Calculations on Ni3Ag3Sn2 (Pm) with LDA yield a density of states within about 0.2 eV of the Fermi level of 0.479 states/eV per atom.